Simulation summary

Calculations on orthorhombic Mg₆SiSnGe in Imm2 with HSEsol (remark: doubtful: it includes the strain energy of another functional's geometry) yield a mixing energy relative to Mg₆SiGe₂ and Mg₆SiSn₂ in the Immm structure of 6.876 meV atom⁻¹.